Computed values

SrPtSi [P213]; DFT (r2SCAN); Sr-4d N(EF) per eV per Sr atom 0.16; Pt-5d N(EF) per eV per Pt atom 0.086; Si-3p N(EF) per eV per Si atom 0.21
Sc3HfFe8 [R3m]; DFT (r2SCAN); Sc-3d N(EF) per eV per Sc atom 0.19; Hf-5d N(EF) per eV per Hf atom 0.27; Fe-3d N(EF) per eV per Fe atom 0.19
Ca2Cu6Sb5 [I4/mmm]; DFT (r2SCAN); Ca-3d N(EF) per eV per Ca atom 0.14; Cu-3d N(EF) per eV per Cu atom 0.083; Sb-5s N(EF) per eV per Sb atom 0.026; Sb-5p N(EF) per eV per Sb atom 0.31
Cu3Zn4 [P63/m]; DFT (r2SCAN); Cu-3d N(EF) per eV per Cu atom 0.085; Zn-3d N(EF) per eV per Zn atom 0.007
ScNiPtIn [F-43m, cubic]; DFT (r2SCAN); Sc-3d N(EF) per eV per Sc atom 0.43; Ni-3d N(EF) per eV per Ni atom 0.60; Pt-5d N(EF) per eV per Pt atom 0.24; In-5s N(EF) per eV per In atom 0.045; In-5p N(EF) per eV per In atom 0.32
Ti3Co4Ge4 [Immm, orthorhombic]; DFT (r2SCAN); Ti-3d N(EF) per eV per Ti atom 0.65; Co-3d N(EF) per eV per Co atom 0.52; Ge-4s N(EF) per eV per Ge atom 0.009; Ge-4p N(EF) per eV per Ge atom 0.12
SrAg2GaSn [Imm2, orthorhombic]; DFT (r2SCAN); Sr-4d N(EF) per eV per Sr atom 0.70; Ag-4d N(EF) per eV per Ag atom 0.053; Ga-4s N(EF) per eV per Ga atom 0.051; Ga-4p N(EF) per eV per Ga atom 0.60; Sn-5s N(EF) per eV per Sn atom 0.043; Sn-5p N(EF) per eV per Sn atom 0.40
Ce2UOs3 [R-3m, rhombohedral]; DFT (r2SCAN); Ce-5d N(EF) per eV per Ce atom 0.31; Ce-4f N(EF) per eV per Ce atom 1.39; U-6d N(EF) per eV per U atom 0.44; U-5f N(EF) per eV per U atom 1.35; Os-5d N(EF) per eV per Os atom 0.19
Ti2AlSn [P4/mmm, tetragonal]; DFT (r2SCAN); Ti-3d N(EF) per eV per Ti atom 0.96; Al-3p N(EF) per eV per Al atom 0.12; Sn-5s N(EF) per eV per Sn atom 0.015; Sn-5p N(EF) per eV per Sn atom 0.11
Mg3RhCu2 [P4/mmm, tetragonal]; DFT (r2SCAN); Rh-4d N(EF) per eV per Rh atom 0.36; Cu-3d N(EF) per eV per Cu atom 0.063
Ti4MoC4N [R-3m, rhombohedral]; DFT (r2SCAN); Ti-3d N(EF) per eV per Ti atom 0.46; Mo-4d N(EF) per eV per Mo atom 0.65; C-2p N(EF) per eV per C atom 0.17; N-2p N(EF) per eV per N atom 0.093
Y3Au2In9 [Immm, orthorhombic]; DFT (r2SCAN); Y-4d N(EF) per eV per Y atom 0.59; Au-5d N(EF) per eV per Au atom 0.081; In-5s N(EF) per eV per In atom 0.066; In-5p N(EF) per eV per In atom 0.16
Sc4NiPd [F-43m, cubic]; DFT (r2SCAN); Sc-3d N(EF) per eV per Sc atom 1.41; Ni-3d N(EF) per eV per Ni atom 0.34; Pd-4d N(EF) per eV per Pd atom 0.093
NiRh3 [Pmmm, orthorhombic]; DFT (r2SCAN); Ni-3d N(EF) per eV per Ni atom 1.30; Rh-4d N(EF) per eV per Rh atom 1.36
Hf6FeRu5 [Immm, orthorhombic]; DFT (r2SCAN); Hf-5d N(EF) per eV per Hf atom 0.17; Fe-3d N(EF) per eV per Fe atom 0.33; Ru-4d N(EF) per eV per Ru atom 0.12
HfPdAu6 [C2/m, monoclinic]; DFT (r2SCAN); Hf-5d N(EF) per eV per Hf atom 1.00; Pd-4d N(EF) per eV per Pd atom 0.36; Au-5d N(EF) per eV per Au atom 0.11
La4P3 [I-43d]; r2SCAN+rVV10; La-5d N(EF) per eV per La atom 1.39; La-4f N(EF) per eV per La atom 0.15; P-3p N(EF) per eV per P atom 0.17
Sr2Pd5Ga4 [Fmmm]; DFT (r2SCAN); Sr-4d N(EF) per eV per Sr atom 0.27; Pd-4d N(EF) per eV per Pd atom 0.22; Ga-4s N(EF) per eV per Ga atom 0.060; Ga-4p N(EF) per eV per Ga atom 0.51
Ta2Mn3Ni [R-3m, rhombohedral]; DFT (r2SCAN); Ta-5d N(EF) per eV per Ta atom 1.02; Mn-3d N(EF) per eV per Mn atom 0.66; Ni-3d N(EF) per eV per Ni atom 0.74
3R-CaGe2; DFT (r2SCAN); Ca-3d N(EF) per eV per Ca atom 0.22; Ge-4s N(EF) per eV per Ge atom 0.016; Ge-4p N(EF) per eV per Ge atom 0.063
Sc6AgZn3 [P21/m, monoclinic]; DFT (r2SCAN); Sc-3d N(EF) per eV per Sc atom 1.05; Ag-4d N(EF) per eV per Ag atom 0.071; Zn-3d N(EF) per eV per Zn atom 0.020
BaMg3Zn [P63/mmc, hexagonal]; DFT (r2SCAN); Ba-5d N(EF) per eV per Ba atom 1.66; Zn-3d N(EF) per eV per Zn atom 0.005
Sc3Te2S2 [C2/m, monoclinic]; DFT (r2SCAN); Sc-3d N(EF) per eV per Sc atom 0.59; Te-5s N(EF) per eV per Te atom 0.001; Te-5p N(EF) per eV per Te atom 0.059; S-3p N(EF) per eV per S atom 0.036
SmIr3B2 [P6/mmm, hexagonal]; DFT (r2SCAN); Sm-5d N(EF) per eV per Sm atom 0.18; Ir-5d N(EF) per eV per Ir atom 0.35; B-2p N(EF) per eV per B atom 0.14